formula, case, functional, remark, electronic reaction energy [eV], reaction free energy with each gas at 1 bar (200 °C) [eV], reaction free energy with each gas at 1 bar (300 °C) [eV], reaction free energy with each gas at 1 bar (400 °C) [eV]
reaction Nb(CH3)3Cl2(g) + 3/2 Si2H6(g) → NbSi2(s) + SiCl2(g) + 3 H2(g) + 3 CH4(g), -, r²SCAN+rVV10//rev-vdW-DF2, "this method missed its lab check, putting depositions too far uphill", -3.28, -5.41, -5.85, -6.29
reaction WOCl4(g) + 5 SiH2I2(g) → WSi2(s) + 2 SiCl2(g) + SiO(g) + 10 HI(g), -, RPBE//rev-vdW-DF2, "this method missed its lab check, putting depositions too far uphill", 7.62, 2.72, 1.82, 0.92
reaction 3 Mo(PF3)6(g) + 4/3 SiH3Cl(g) → Mo3Si(s) + 1/3 SiCl4(g) + 18 PF3(g) + 2 H2(g), -, RPBE//rev-vdW-DF2, "this method missed its lab check, putting depositions too far uphill", 4.29, -9.33, -11.88, -14.39
the reaction Mo(PF3)6(g) + 18 CH3CH2OH(g) → Mo(s) + 18 CH3CHO(g) + 6 PH3(g) + 18 HF(g), -, RPBE//rev-vdW-DF2, "this method missed its lab check, putting depositions too far uphill", 21.86, 1.12, -2.44, -6.01
IrF6(g) + 5/2 SiH3Cl(g) → IrSi(s) + 3/2 SiF4(g) + 5/2 H2(g) + 5/2 HCl(g), -, r²SCAN+rVV10//rev-vdW-DF2, "this method missed its lab check, putting depositions too far uphill", -13.85, -15.48, -15.80, -16.12
the reaction MoH2Cp2(g) + 2 SiH2I2(g) → MoSi2(s) + CpH(g) + 5/2 C2H2(g) + 5/2 H2(g) + 4 I(g), -, optB88-vdW//rev-vdW-DF2, "this method missed its lab check, putting depositions too far uphill", 10.94, 6.52, 5.65, 4.77
reaction Ru(EtCp)(dmpd)(g) + 14 (CH3)2NNH2(g) → Ru(s) + 14 CH3NCH2(g) + 14 HCN(g) + 24 H2(g), "dmpd: 2,4-dimethylpentadienyl", optB88-vdW//rev-vdW-DF2, "this method missed its lab check, putting depositions too far uphill", 24.67, -8.00, -13.36, -18.79
reaction 1/2 Ir(s) + H2O2(g) → 1/2 IrO2(s) + H2O(g), -, optB88-vdW//rev-vdW-DF2, not checked against measurements, -2.54, -2.40, -2.37, -2.34
reaction Ni(CO)4(g) + 2 SiH4(g) → NiSi2(s) + 4 CO(g) + 4 H2(g), -, rev-vdW-DF2, "this method missed its lab check, putting depositions too far uphill", 1.41, -1.78, -2.38, -2.99
the reaction IrF6(g) + 8 Al(CH3)2Cl(g) → IrAl(s) + 4 Al(CH3)Cl2(g) + 3 Al(CH3)F2(g) + 9 CH3(g), -, optB88-vdW//rev-vdW-DF2, "this method missed its lab check, putting depositions too far uphill", 0.63, -4.64, -5.57, -6.50
the reaction RuH2(PF3)4(g) + Al(CH3)3(g) + 1/2 H2(g) → RuAl(s) + 4 PF3(g) + 3 CH4(g), -, RPBE//rev-vdW-DF2, "this method missed its lab check, putting depositions too far uphill", -1.71, -4.61, -5.20, -5.78
formation of Ru2Si3(s) + 3 SiI4(g) + 10 CO(g) + 6 H2(g) from 2 Ru(CO)5(g) + 6 SiH2I2(g), -, rev-vdW-DF2, "this method missed its lab check, putting depositions too far uphill", 3.25, -3.63, -4.92, -6.20
the reaction Co(iPr-dad)2(g) + 2 SiH2I2(g) → CoSi2(s) + 2 CH3CH(CH3)NCCHNC(CH3)CH3(g) + 4 H2(g) + 4 I(g), "iPr-dad: 1,4-diisopropyl-1,4-diazabutadiene", rev-vdW-DF2, "this method missed its lab check, putting depositions too far uphill", 9.05, 4.24, 3.36, 2.46
the reaction Cu(hfac)(vtms)(g) + 3 Al(CH3CH(CH2)CH3)3(g) → CuAl2(s) + Al(CH3CH(CH2)CH3)2(hfac)(g) + vtms(g) + 7/2 CH3CH(CH3)CH3(g) + 7/2 CH3C(CH2)CH3(g), "hfac: hexafluoroacetylacetonate, vtms: vinyltrimethylsilane, SiC5H12", r²SCAN+rVV10//rev-vdW-DF2, "this method missed its lab check, putting depositions too far uphill", -2.48, -6.23, -6.97, -7.70
reaction Pt(CH3)3Cp(g) + SiH3N(CH3)2(g) → PtSi(s) + CpH(g) + CH3NCH2(g) + 3/2 C2H4(g) + 3 H2(g), -, RPBE//rev-vdW-DF2, "this method missed its lab check, putting depositions too far uphill", -0.05, -3.22, -3.77, -4.33
reaction Ir(C2H4)2Cp(g) + 5/2 HCHO(g) → Ir(s) + 9/2 C2H4(g) + 5/2 CO(g), -, rev-vdW-DF2, "this method missed its lab check, putting depositions too far uphill", 0.84, -2.04, -2.60, -3.15
the reaction Rh(cod)Cp(g) + 1/2 CH3CH(CH3)OH(g) → Rh(s) + cod(g) + CpH(g) + 1/2 CH3C(CH3)O(g), "cod: 1,5-cyclooctadiene", RPBE//rev-vdW-DF2, "this method missed its lab check, putting depositions too far uphill", 0.25, -0.77, -0.97, -1.17
the reaction Ti(CH3CH(CH3)O)4(g) + 27/11 Al(CH3)3(g) → TiAl(s) + 16/11 Al(CH3CH(CH3)O)(CH3)2(g) + 28/11 CH3CHCH2(g) + 7/11 CH3CCH(g) + 28/11 CO(g) + 147/22 H2(g), -, optB88-vdW//rev-vdW-DF2, "this method missed its lab check, putting depositions too far uphill", 11.17, 3.12, 1.75, 0.39
reaction Sc(acac)3(g) + 3 [Al(N(CH3)2)3]2(g) → Al3Sc(s) + 3 Al(N(CH3)2)2(acac)(g) + 12 CH3NCH2(g) + 6 H2(g), acac: acetylacetonate, optB88-vdW//rev-vdW-DF2, "this method missed its lab check, putting depositions too far uphill", 22.52, 7.23, 4.54, 1.83
reaction N2H4(g) → 2 H2(g) + N2(g), -, RPBE//rev-vdW-DF2, not checked against measurements, -0.40, -2.07, -2.32, -2.57
reaction 6/13 Al3Ta(s) + Al(CH3)2Cl(g) → 0.5128 Al4C3(s) + 1/3 AlCl3(s) + 6/13 TaC(s) + 3 H2(g), -, rev-vdW-DF2, "this method missed its lab check, putting depositions too far uphill", -0.26, -1.36, -1.48, -1.61
reaction 54 TiAl(s) + Ti(N(CH3)2)4(g) → 27 TiAl2(s) + 4 Ti2N(s) + 12 TiH2(s) + 8 TiC(s), -, optB88-vdW//rev-vdW-DF2, "this method missed its lab check, putting depositions too far uphill", -36.47, -34.77, -34.00, -33.28
the reaction Ni(CH2CHCH2)2(g) + 3 Al(CH3)3(g) → NiAl3(s) + 15/2 C2H2(g) + 11 H2(g), -, rev-vdW-DF2, "this method missed its lab check, putting depositions too far uphill", 18.77, 8.17, 6.43, 4.67
reaction Ta(N(CH3)2)5(g) + 3/2 [Al(N(CH3)2)3]2(g) → Al3Ta(s) + 9/2 HN(CH3)2(g) + 19/2 CH3NCH2(g) + 5/2 H2(g), -, optB88-vdW//rev-vdW-DF2, "this method missed its lab check, putting depositions too far uphill", 17.27, 5.02, 2.76, 0.51
reaction Ni(CH2CHCH2)2(g) + AlI3(g) → NiAl(s) + 3 C2H2(g) + 1/2 H2(g) + 3 HI(g), -, rev-vdW-DF2, "this method missed its lab check, putting depositions too far uphill", 7.60, 3.86, 3.22, 2.57